Simulation summary

With HSE06, we obtain for a defect pair of a Cl dopant on a C site and a vanadium dopant on a Si site in 4H-SiC (space group P6₃mc) (4H polytype, charge +1, spin 3/2, on the quasi-cubic site of C and the quasi-cubic site of Si, about Cs symmetry, nucleus: Cl with 3 Si at 2.24 to 2.55 Å and 1 V at 2.35 Å, part of the defect, 2.35 Å from the atom with the most spin) (remark: the isotropic part lacks core polarization; in a test radical the isotropic part was over 25% off the all-electron value) a principal ³⁵Cl hyperfine value (smallest in size) of 24.1 MHz, a principal ³⁵Cl hyperfine value (middle in size) of 25.1 MHz and a principal ³⁵Cl hyperfine value (largest in size) of 26.6 MHz.
Calculations on Cl on O's site next to Nb on Zr's site in monoclinic ZrO2 (space group P21/c) (charge -1, spin 1/2, on the O site with 3 Zr at a mean 2.09 Å, about C1 symmetry, nucleus: Cl with 1 Nb at 2.39 Å, 2 Zr at 2.45 to 2.61 Å and 3 O at 2.64 to 2.72 Å, part of the defect, 2.39 Å from the atom with the most spin) with HSE06 (remark: the isotropic part lacks core polarization; in a test radical the isotropic part was over 25% off the all-electron value) yield a principal ³⁵Cl hyperfine value (smallest in size) of -0.39 MHz, a principal ³⁵Cl hyperfine value (middle in size) of 0.80 MHz and a principal ³⁵Cl hyperfine value (largest in size) of -2.95 MHz.